Relaxed structures from a DFT study of these cases:
- a Ga dangling bond (backed by two As and one O) with added S near the interface of Al2O3 on cation-terminated In0.5Ga0.5As(001)
- a Ga dangling bond (backed by two As and one O) near the interface of Al2O3 on cation-terminated In0.5Ga0.5As(001)

They can include metastable forms and reference structures, such as a clean host or a free molecule. Learned potentials proposed many of the starting structures, and made any amorphous part.

A periodic cell (Al58As48Ga28HIn28O98S, charge +1), relaxed in HSE06:
262
Lattice="11.849 0 0 0 11.7451 0 0.4268 0.5867 31.418" pbc="T T T"
In 6.527 5.634 0.035
In 0.503 0.1 0.079
Ga 9.1 3.132 0.09
O 7.889 10.588 0.131
Ga 2.676 3.305 0.236
In 11.435 6.614 0.283
In 6.162 0.055 0.466
Ga 8.988 9.273 0.848
Ga 2.94 9.167 0.855
As 4.412 4.731 1.526
As 7.668 1.81 1.666
As 10.28 4.708 1.661
As 1.705 1.671 1.835
As 1.564 7.474 1.834
As 7.552 7.466 1.757
As 10.574 10.775 1.885
As 4.457 10.627 2.015
In 0.078 3.229 3.118
In 5.958 3.272 3.084
Ga 9.053 0.374 3.223
Ga 3.133 6.089 3.184
Ga 8.918 6.08 3.244
In 6.032 8.968 3.29
In 0.113 9.124 3.32
Ga 3.043 0.355 3.396
As 1.716 4.645 4.634
As 7.665 10.551 4.628
As 4.498 1.809 4.724
As 10.348 1.848 4.713
As 7.551 4.641 4.696
As 4.368 7.6 4.732
As 10.332 7.583 4.68
As 1.714 10.559 4.795
In 6.073 0.259 6.128
In 0.133 6.142 6.111
Ga 8.994 9.091 6.129
In 11.927 0.328 6.157
Ga 3.073 3.234 6.155
Ga 8.963 3.245 6.176
In 6.011 6.152 6.162
Ga 3.063 9.094 6.223
As 1.701 1.773 7.631
As 7.621 1.755 7.635
As 4.422 4.695 7.641
As 10.371 4.7 7.616
As 1.683 7.614 7.643
As 7.612 7.644 7.615
As 4.457 10.575 7.636
As 10.346 10.571 7.611
Ga 3.072 0.299 9.078
Ga 9.001 0.301 9.077
In 6.027 3.231 9.091
In 11.959 3.238 9.103
Ga 3.064 6.16 9.089
Ga 9.002 6.176 9.051
In 6.025 9.098 9.104
In 11.929 9.101 9.076
As 7.636 4.723 10.544
As 1.675 10.58 10.535
As 7.625 10.591 10.542
As 4.428 1.777 10.563
As 10.367 1.761 10.576
As 1.698 4.728 10.578
As 4.44 7.6 10.572
As 10.363 7.605 10.554
Ga 8.979 9.09 11.949
In 6.067 0.345 12.004
In 11.969 0.302 12.047
Ga 3.072 3.261 12.011
Ga 9.018 3.282 12.002
Ga 3.018 9.071 11.953
In 6.064 6.166 12.056
In 11.958 6.172 12.068
As 4.405 10.562 13.332
As 10.349 10.494 13.434
As 7.669 1.833 13.49
As 1.663 1.868 13.492
As 4.483 4.674 13.537
As 1.679 7.672 13.541
As 7.647 7.689 13.506
As 10.369 4.704 13.562
Ga 3.098 0.324 14.733
Ga 8.977 11.969 14.822
Ga 3.044 6.131 14.925
In 5.985 9.199 14.857
In 6.012 3.14 15.044
Ga 9.089 6.294 14.969
In 11.825 9.043 15.032
In 11.94 3.277 15.109
As 1.622 10.747 16.187
As 4.43 7.671 16.323
As 7.457 10.773 16.312
As 10.525 1.395 16.405
As 4.51 1.477 16.379
As 7.57 4.942 16.415
As 1.772 4.733 16.512
As 10.425 7.533 16.678
Ga 2.848 9.098 17.419
Ga 8.765 9.144 17.527
Ga 3.077 2.939 17.658
In 6.223 6.643 17.842
Ga 8.962 2.282 17.935
In 0.565 0.416 18.104
S 8.838 4.471 18.23
O 1.521 8.009 18.173
In 0.473 6.201 18.312
In 6.032 12.051 18.312
O 7.376 8.222 18.42
O 1.629 2.144 18.604
O 7.877 1.286 18.997
O 4.356 3.335 18.959
O 2.791 10.041 19.11
O 8.777 10.179 19.147
O 3.383 6.012 19.528
O 4.323 0.693 19.615
Al 1.361 8.955 19.63
O 5.731 10.258 19.693
O 0.72 4.637 19.767
Al 4.598 4.836 19.811
O 6.05 5.884 19.782
Al 7.253 9.327 19.807
O 11.529 9.361 19.874
O 11.657 11.794 19.969
Al 1.168 2.975 20.093
Al 10.217 10.65 20.167
Al 4.03 10.786 20.179
O 11.831 6.982 20.47
Al 4.407 2.242 20.595
Al 8.03 1.433 20.818
O 11.466 2.514 20.806
O 6.311 2.18 20.892
Al 3.13 6.803 21.016
O 2.316 8.319 20.968
O 2.629 2.949 21.097
O 9.603 0.478 21.159
O 7.216 8.22 21.218
Al 0.482 5.528 21.256
O 4.806 4.009 21.381
Al 6.227 6.716 21.374
Al 11.033 8.346 21.361
O 9.61 9.532 21.428
O 8.61 3.081 21.471
Al 11.442 0.87 21.684
O 3.214 10.617 21.821
Al 6.735 3.673 21.902
Al 10.323 3.292 21.958
O 2.144 5.657 21.997
O 4.582 6.919 22
O 7.368 11.896 21.961
O 4.337 1.186 22.183
O 10.989 4.914 22.241
O 6.969 5.425 22.343
O 1.285 0.937 22.395
Al 3.089 4.084 22.457
O 9.93 7.384 22.478
Al 8.525 8.539 22.516
O 0.375 9.038 22.54
Al 2.189 9.242 22.491
Al 6.01 1.065 22.646
Al 9.022 11.468 22.844
Al 2.9 12.104 22.84
O 10.906 11.422 23.046
O 11.044 2.292 23.236
O 6.574 2.673 23.347
Al 10.313 6.032 23.513
O 1.632 3.745 23.619
O 2.916 8.093 23.645
O 4.189 4.751 23.699
O 8.588 9.939 23.688
Al 1.087 2.056 23.812
Al 3.835 6.555 23.823
O 7.632 7.665 23.84
Al 11.845 10.207 23.837
O 8.879 1.152 23.963
Al 7.321 5.961 24.037
O 1.827 10.322 24.076
O 8.986 5.154 24.236
O 6.205 0.455 24.401
O 2.83 1.285 24.372
O 11.788 6.354 24.453
Al 7.373 1.766 24.61
Al 1.215 5.103 24.746
O 5.302 6.796 24.756
Al 10.341 1.672 24.926
Al 8.203 8.917 25.115
Al 2.436 8.97 25.109
O 12.12 1.455 25.243
O 6.829 4.773 25.24
Al 5.065 4.672 25.256
O 2.665 5.93 25.259
O 11.057 9.541 25.253
O 6.385 9.536 25.406
O 9.506 7.544 25.553
Al 8.567 4.135 25.726
Al 11.437 7.761 25.722
O 10.273 3.356 25.791
Al 3.73 1.469 25.902
Al 5.427 8.15 25.913
Al 6.115 11.216 25.882
O 4.649 3.039 25.972
O 7.873 2.513 26.063
O 1.28 8.305 26.221
O 3.76 8.754 26.224
O 9.779 0.493 26.291
O 1.063 4.303 26.322
O 4.613 11.814 26.554
O 8.627 9.686 26.698
Al 10.316 10.499 26.71
Al 0.77 1.048 26.851
O 4.557 5.364 26.919
Al 2.648 5.103 27.034
O 2.423 1.487 27.131
Al 11.449 3.662 27.105
Al 9.404 6.649 27.068
O 11.167 6.565 27.067
O 6.603 7.465 27.094
O 12.126 11.175 27.067
O 6.984 12.05 27.224
O 8.743 5.044 27.261
Al 8.492 1.285 27.39
Al 2.633 8.093 27.607
Al 4.879 3.67 27.743
O 11.578 2.065 27.88
O 1.948 6.452 27.991
Al 7.661 8.833 28.044
Al 5.624 6.334 28.142
O 3.129 3.809 28.216
O 10.855 9.453 28.217
O 4.196 7.562 28.411
O 6.093 9.701 28.448
Al 5.447 12.122 28.368
O 4.938 2.1 28.474
O 8.781 2.676 28.537
O 6.282 4.621 28.485
Al 12.139 6.203 28.462
O 8.893 7.464 28.476
Al 0.4 10.409 28.619
Al 8.02 4.226 28.732
O 11.777 4.492 28.695
O 1.995 9.528 28.688
Al 3.108 1.956 28.766
O 9.269 12.066 28.843
O 3.745 11.907 29.15
Al 10.622 1.38 29.249
Al 5.222 8.563 29.434
Al 10.021 8.476 29.464
O 8.473 9.51 29.515
O 11.47 7.188 29.69
O 11.797 11.758 29.73
O 6.202 7.11 29.762
Al 3.058 10.477 29.762
Al 8.095 11.162 29.788
O 6.542 12.032 29.845
O 1.742 2.125 29.924
Al 0.657 3.527 30.028
O 8.327 4.752 30.449
O 10.906 2.672 30.567
O 4.205 9.38 30.584
H 4.154 3.251 30.687
O 1.506 4.638 31.074
O 10.467 8.798 31.188
O 2.175 10.781 31.248

A periodic cell (Al58As48Ga28HIn28O98S, net moment 1 μB), relaxed in HSE06:
262
Lattice="11.849 0 0 0 11.7451 0 0.4268 0.5867 31.418" pbc="T T T"
In 6.515 5.622 0.032
In 0.483 0.107 0.063
Ga 9.095 3.132 0.092
O 7.872 10.582 0.121
Ga 2.663 3.301 0.236
In 11.436 6.594 0.278
In 6.15 0.05 0.462
Ga 2.917 9.168 0.841
Ga 8.971 9.263 0.832
As 4.4 4.718 1.525
As 7.658 1.802 1.662
As 10.27 4.699 1.663
As 7.537 7.454 1.75
As 1.687 1.661 1.827
As 1.555 7.467 1.825
As 10.557 10.764 1.873
As 4.442 10.614 2.006
In 0.057 3.205 3.126
In 5.941 3.253 3.086
Ga 9.036 0.353 3.221
Ga 3.117 6.074 3.184
Ga 8.898 6.065 3.244
In 6.011 8.949 3.289
In 0.089 9.107 3.312
Ga 3.022 0.335 3.392
As 1.7 4.623 4.628
As 7.648 10.527 4.622
As 4.479 1.784 4.718
As 10.329 1.82 4.717
As 7.534 4.618 4.693
As 4.353 7.574 4.734
As 10.315 7.562 4.674
As 1.694 10.534 4.788
In 6.051 0.23 6.13
In 0.109 6.11 6.11
Ga 8.972 9.062 6.131
In 11.904 0.291 6.167
Ga 3.052 3.203 6.156
Ga 8.937 3.214 6.183
In 5.99 6.118 6.173
Ga 3.035 9.062 6.225
As 1.68 1.74 7.626
As 7.6 1.715 7.638
As 4.403 4.652 7.644
As 10.344 4.673 7.612
As 1.657 7.574 7.641
As 7.594 7.613 7.615
As 4.434 10.541 7.628
As 10.326 10.527 7.616
Ga 3.047 0.258 9.08
Ga 8.975 0.251 9.091
In 6.003 3.184 9.108
In 11.923 3.197 9.097
Ga 3.037 6.113 9.094
Ga 8.979 6.145 9.068
In 11.895 9.041 9.095
In 5.995 9.06 9.105
As 7.614 4.685 10.542
As 1.659 10.52 10.524
As 4.407 1.716 10.569
As 10.344 1.715 10.567
As 1.663 4.675 10.57
As 4.414 7.555 10.562
As 10.334 7.558 10.591
As 7.598 10.531 10.551
In 11.938 0.229 12.031
In 6.04 0.276 12.029
Ga 3.025 3.192 12.009
Ga 8.992 3.234 12.007
Ga 3 9.018 11.966
Ga 8.932 9.036 12.004
In 6.037 6.128 12.059
In 11.94 6.105 12.099
As 4.405 10.47 13.362
As 10.265 10.514 13.439
As 1.66 1.747 13.475
As 7.618 1.804 13.471
As 4.414 4.65 13.49
As 10.37 4.607 13.569
As 1.655 7.634 13.553
As 7.596 7.613 13.559
Ga 3.089 11.964 14.772
Ga 8.982 0.316 14.898
In 5.974 3.168 14.992
Ga 3.059 6.116 14.95
Ga 9.015 6.133 14.989
In 11.753 9.033 14.97
In 5.919 9.099 14.966
In 11.864 3.037 15.104
As 1.612 10.595 16.191
As 4.536 1.441 16.342
As 7.442 10.753 16.304
As 1.788 4.541 16.375
As 10.55 1.252 16.534
As 7.702 4.622 16.483
As 4.442 7.529 16.479
As 10.365 7.515 16.581
Ga 8.76 9.141 17.523
Ga 2.747 8.931 17.557
Ga 3.119 2.863 17.659
In 6.447 6.452 17.814
Ga 9.074 2.546 17.898
In 12.057 5.813 17.979
O 1.401 7.767 18.199
In 6.124 0.373 18.287
O 7.391 8.175 18.41
In 1.172 11.747 18.473
S 9.637 4.612 18.588
O 1.715 2.038 18.658
O 7.926 1.488 18.942
O 4.384 3.337 18.954
O 2.819 10.204 18.999
O 8.749 10.171 19.167
O 3.499 6.052 19.524
O 4.388 0.719 19.609
O 5.746 10.252 19.686
O 0.81 4.676 19.755
Al 4.659 4.836 19.797
O 6.157 5.816 19.803
Al 0.94 8.326 19.754
Al 7.233 9.305 19.776
O 11.315 9.249 19.85
Al 1.21 2.982 20.07
Al 4.071 10.797 20.133
O 11.771 11.671 20.094
Al 10.195 10.678 20.16
Al 4.44 2.259 20.591
O 11.882 7.074 20.685
Al 8.08 1.487 20.766
O 11.525 2.514 20.797
O 6.342 2.204 20.899
O 2.331 8.34 20.872
Al 3.205 6.84 20.993
O 9.652 0.528 21.105
O 2.658 2.962 21.099
O 7.229 8.231 21.22
Al 0.554 5.533 21.255
O 4.832 4.025 21.385
Al 6.269 6.707 21.362
O 8.633 3.11 21.492
Al 10.92 8.433 21.483
O 9.558 9.684 21.548
Al 11.485 0.87 21.678
O 3.245 10.64 21.788
Al 10.361 3.31 21.914
Al 6.782 3.693 21.904
O 7.415 11.927 21.917
O 2.215 5.689 21.984
O 4.635 6.962 22.001
O 4.37 1.205 22.18
O 11.016 4.946 22.207
O 1.317 0.952 22.405
Al 3.137 4.104 22.438
O 7.002 5.443 22.365
Al 2.194 9.278 22.405
O 9.853 7.435 22.514
O 0.371 9.121 22.518
Al 6.055 1.093 22.606
Al 8.445 8.604 22.565
Al 9.044 11.455 22.801
Al 2.935 12.119 22.833
O 10.916 11.48 23.079
O 11.074 2.339 23.225
O 6.597 2.697 23.348
Al 10.325 6.045 23.476
O 1.653 3.782 23.6
O 2.902 8.114 23.584
O 4.209 4.78 23.695
O 8.54 9.987 23.746
Al 1.113 2.09 23.797
Al 3.839 6.581 23.794
Al 11.882 10.275 23.848
O 8.9 1.164 23.931
O 7.592 7.7 23.882
Al 7.352 5.983 24.044
O 1.859 10.361 24.051
O 9.012 5.187 24.242
O 6.231 0.467 24.375
O 2.856 1.321 24.362
O 11.79 6.386 24.425
Al 7.403 1.773 24.586
Al 1.223 5.133 24.726
O 5.276 6.811 24.779
Al 10.363 1.679 24.881
Al 2.443 8.984 25.058
O 12.142 1.476 25.227
O 2.667 5.962 25.246
Al 8.187 8.946 25.152
O 11.067 9.573 25.237
Al 5.08 4.725 25.251
O 6.849 4.809 25.252
O 6.376 9.561 25.44
O 9.503 7.583 25.567
Al 8.585 4.146 25.716
Al 11.435 7.791 25.703
O 10.283 3.364 25.772
Al 3.74 1.509 25.891
Al 5.421 8.168 25.923
Al 6.117 11.252 25.863
O 7.881 2.525 26.05
O 4.656 3.081 25.967
O 1.285 8.329 26.183
O 3.753 8.787 26.192
O 9.791 0.51 26.272
O 1.068 4.331 26.303
O 4.622 11.855 26.545
O 8.634 9.712 26.724
Al 10.322 10.521 26.701
Al 0.778 1.071 26.838
O 4.56 5.392 26.924
Al 2.653 5.13 27.017
O 11.179 6.588 27.049
O 2.431 1.514 27.122
Al 11.456 3.679 27.083
Al 9.415 6.664 27.064
O 6.617 7.484 27.095
O 12.13 11.198 27.057
O 6.986 12.071 27.216
O 8.769 5.051 27.257
Al 8.502 1.293 27.364
Al 2.634 8.126 27.572
Al 4.882 3.696 27.731
O 11.585 2.086 27.867
O 1.957 6.483 27.973
Al 5.635 6.35 28.133
Al 7.676 8.842 28.057
O 3.129 3.836 28.206
O 10.87 9.462 28.21
Al 12.15 6.221 28.443
O 4.207 7.601 28.374
Al 5.451 12.158 28.356
O 4.939 2.13 28.471
O 8.819 2.681 28.525
O 6.301 4.633 28.466
O 8.904 7.468 28.482
O 6.123 9.711 28.482
Al 0.402 10.435 28.609
Al 8.038 4.23 28.72
O 11.786 4.51 28.677
O 1.999 9.556 28.665
Al 3.109 1.983 28.757
O 9.263 12.069 28.824
O 3.752 11.927 29.141
Al 10.596 1.415 29.222
Al 5.222 8.573 29.432
Al 10.04 8.483 29.461
O 8.498 9.516 29.523
O 11.484 7.195 29.681
Al 3.062 10.496 29.746
O 11.783 11.784 29.714
O 6.18 7.105 29.765
Al 8.087 11.167 29.773
O 6.544 12.06 29.834
O 1.741 2.142 29.912
Al 0.653 3.541 30.013
O 8.324 4.747 30.443
O 10.901 2.689 30.555
O 4.194 9.387 30.573
H 4.139 3.246 30.684
O 1.498 4.647 31.069
O 10.47 8.786 31.192
O 2.164 10.79 31.227

A periodic cell (Al58As48Ga28HIn28O98S, charge -1), relaxed in HSE06:
262
Lattice="11.849 0 0 0 11.7451 0 0.4268 0.5867 31.418" pbc="T T T"
In 6.515 5.627 0.031
In 0.492 0.107 0.065
Ga 9.096 3.129 0.085
O 7.865 10.579 0.116
Ga 2.668 3.304 0.239
In 11.424 6.603 0.275
In 6.145 0.051 0.455
Ga 2.925 9.17 0.844
Ga 8.966 9.266 0.833
As 4.393 4.731 1.525
As 7.65 1.807 1.656
As 10.263 4.705 1.659
As 1.681 1.671 1.831
As 1.547 7.476 1.822
As 7.53 7.462 1.753
As 10.551 10.771 1.871
As 4.439 10.625 2.01
In 0.05 3.218 3.131
In 5.932 3.262 3.085
Ga 9.028 0.362 3.222
Ga 3.106 6.086 3.189
Ga 8.892 6.073 3.246
In 6.006 8.959 3.297
In 0.082 9.117 3.315
Ga 3.013 0.346 3.396
As 1.685 4.643 4.634
As 7.636 10.544 4.627
As 4.467 1.8 4.719
As 10.314 1.837 4.716
As 7.519 4.632 4.691
As 4.339 7.59 4.737
As 10.304 7.575 4.674
As 1.681 10.55 4.789
In 6.035 0.247 6.141
In 0.094 6.131 6.125
Ga 8.959 9.077 6.138
In 11.89 0.31 6.172
Ga 3.038 3.223 6.163
Ga 8.918 3.23 6.188
In 5.977 6.132 6.179
Ga 3.023 9.083 6.234
As 7.58 1.735 7.646
As 1.662 1.764 7.628
As 4.387 4.672 7.648
As 10.313 4.699 7.613
As 1.639 7.606 7.648
As 7.573 7.635 7.616
As 10.308 10.549 7.616
As 4.415 10.565 7.637
Ga 3.027 0.288 9.097
Ga 8.95 0.263 9.103
In 5.982 3.203 9.127
In 11.891 3.219 9.095
Ga 3.022 6.144 9.1
Ga 8.953 6.172 9.086
In 5.976 9.08 9.119
In 11.882 9.083 9.111
As 1.624 4.708 10.544
As 1.631 10.571 10.545
As 4.389 1.736 10.587
As 10.315 1.734 10.565
As 7.584 4.712 10.556
As 4.389 7.589 10.571
As 10.308 7.605 10.59
As 7.578 10.546 10.566
Ga 2.984 3.239 11.993
Ga 8.961 3.243 12.015
Ga 2.976 9.064 11.985
Ga 8.907 9.058 12.047
In 6.018 0.279 12.062
In 11.904 0.281 12.07
In 6.005 6.156 12.088
In 11.928 6.162 12.085
As 4.384 10.484 13.4
As 1.632 1.813 13.49
As 7.581 1.832 13.492
As 10.361 4.645 13.523
As 4.297 4.725 13.463
As 1.631 7.672 13.544
As 10.251 10.551 13.483
As 7.58 7.626 13.586
Ga 3.033 11.991 14.778
Ga 8.941 0.331 14.937
In 5.795 3.182 14.904
Ga 8.984 6.084 14.997
Ga 3.065 6.248 15.036
In 5.832 9.023 15.029
In 11.783 9.077 15.002
In 11.943 3.248 15.11
As 4.458 1.483 16.344
As 7.558 4.473 16.318
As 1.617 10.645 16.255
As 7.383 10.758 16.301
As 10.423 1.589 16.517
As 1.714 4.76 16.515
As 4.591 7.38 16.607
As 10.363 7.511 16.571
Ga 2.888 8.878 17.399
Ga 8.751 9.146 17.468
Ga 3.06 2.975 17.631
Ga 8.849 2.913 17.843
In 0.484 0.477 18.033
O 1.461 7.892 18.165
In 6.124 0.428 18.27
In 7.606 6.032 18.347
In 12.082 6.118 18.322
O 7.493 8.083 18.428
O 1.653 2.128 18.604
O 7.905 1.605 18.905
O 4.368 3.328 18.946
S 9.666 4.749 19.029
O 2.835 9.933 19.07
O 8.776 10.171 19.114
O 3.546 6.057 19.529
O 4.394 0.669 19.591
Al 1.37 8.899 19.581
O 5.767 10.207 19.666
O 0.898 4.654 19.813
Al 4.709 4.843 19.751
Al 7.26 9.266 19.753
O 6.25 5.74 19.897
O 11.539 9.333 19.859
O 11.683 11.764 19.939
Al 1.225 2.971 20.09
Al 10.229 10.636 20.12
Al 4.071 10.736 20.097
O 11.816 6.962 20.505
Al 4.422 2.238 20.563
Al 8.073 1.501 20.734
O 11.522 2.512 20.801
O 6.324 2.203 20.893
Al 3.196 6.81 20.995
O 2.305 8.286 20.961
O 9.623 0.497 21.103
O 2.67 2.906 21.114
O 7.258 8.19 21.206
Al 0.553 5.533 21.27
O 4.819 4.028 21.369
Al 6.266 6.698 21.421
Al 11.048 8.348 21.354
O 9.628 9.546 21.416
O 8.614 3.087 21.532
Al 11.466 0.852 21.609
O 3.226 10.614 21.773
Al 10.354 3.313 21.907
Al 6.747 3.695 21.908
O 7.407 11.939 21.909
O 2.221 5.678 22.019
O 4.627 6.95 22.02
O 4.367 1.182 22.16
O 11.056 4.914 22.264
O 1.291 0.922 22.374
Al 3.152 4.084 22.426
O 6.992 5.428 22.42
O 9.938 7.399 22.493
Al 8.541 8.557 22.504
O 0.385 9.046 22.534
Al 2.202 9.245 22.455
Al 6.045 1.091 22.59
Al 9.033 11.493 22.786
Al 2.923 12.11 22.787
O 10.913 11.443 23.014
O 11.059 2.331 23.23
O 6.567 2.693 23.353
Al 10.35 6.032 23.491
O 1.668 3.75 23.603
O 2.932 8.108 23.635
O 4.22 4.76 23.698
O 8.592 9.969 23.667
Al 1.087 2.067 23.764
Al 3.851 6.563 23.79
O 7.638 7.694 23.849
Al 11.859 10.232 23.807
O 8.897 1.155 23.948
Al 7.365 5.986 24.072
O 1.838 10.334 24.06
O 2.849 1.286 24.338
O 9.026 5.191 24.272
O 6.233 0.459 24.37
O 11.811 6.372 24.451
Al 7.393 1.775 24.578
Al 1.238 5.107 24.716
O 5.299 6.804 24.769
Al 10.362 1.687 24.883
Al 2.445 8.987 25.086
Al 8.215 8.952 25.097
O 12.138 1.464 25.217
Al 5.088 4.704 25.248
O 11.073 9.567 25.234
O 6.857 4.803 25.275
O 2.679 5.936 25.254
O 6.393 9.555 25.409
O 9.517 7.583 25.562
Al 8.588 4.141 25.727
Al 11.449 7.78 25.701
O 10.283 3.356 25.79
Al 3.737 1.491 25.861
Al 5.431 8.168 25.902
Al 6.126 11.244 25.853
O 7.881 2.517 26.045
O 4.658 3.063 25.965
O 1.292 8.323 26.209
O 3.766 8.78 26.215
O 9.8 0.51 26.28
O 1.072 4.317 26.305
O 4.629 11.846 26.536
O 8.636 9.715 26.689
Al 10.331 10.516 26.686
Al 0.782 1.062 26.822
O 4.566 5.38 26.922
Al 2.656 5.119 27.01
O 2.436 1.504 27.106
Al 11.464 3.672 27.087
O 11.18 6.584 27.055
Al 9.419 6.663 27.056
O 6.606 7.486 27.094
O 12.141 11.191 27.057
O 6.992 12.061 27.215
O 8.769 5.054 27.265
Al 8.504 1.294 27.363
Al 2.639 8.109 27.585
Al 4.883 3.685 27.729
O 11.598 2.076 27.869
O 1.96 6.465 27.98
Al 7.672 8.85 28.026
Al 5.63 6.346 28.132
O 3.131 3.824 28.203
O 10.866 9.465 28.205
Al 5.45 12.146 28.344
Al 12.151 6.215 28.445
O 4.201 7.582 28.401
O 4.942 2.121 28.473
O 8.799 2.683 28.523
O 6.294 4.631 28.476
O 8.9 7.476 28.465
O 6.111 9.712 28.46
Al 0.407 10.425 28.605
Al 3.11 1.972 28.741
Al 8.032 4.234 28.72
O 11.786 4.504 28.681
O 2 9.542 28.678
O 9.266 12.077 28.834
O 3.749 11.917 29.128
Al 10.618 1.396 29.224
Al 10.029 8.487 29.449
Al 5.228 8.573 29.428
O 8.487 9.523 29.499
O 11.48 7.196 29.679
Al 3.065 10.49 29.747
O 11.793 11.77 29.719
O 6.193 7.111 29.763
Al 8.085 11.172 29.768
O 6.537 12.051 29.831
O 1.748 2.133 29.908
Al 0.661 3.533 30.01
O 8.326 4.752 30.443
O 10.907 2.68 30.553
O 4.206 9.39 30.576
H 4.146 3.245 30.694
O 1.501 4.64 31.067
O 10.454 8.789 31.182
O 2.174 10.793 31.23
